TaIrNiAl (space group No. 99) by SevenNet-0 (machine-learned potential) (remark: doubtful: it relaxed to a cell whose proportions differ from the given one's by over 8%) -> isotropic shear modulus μ (Hill approximation) 45.20 GPa, polycrystalline Young's modulus (Hill) 124.5 GPa, elastic constant C11 197.1 GPa, elastic constant C12 141.8 GPa, elastic constant C13 152.6 GPa, elastic constant C33 258.0 GPa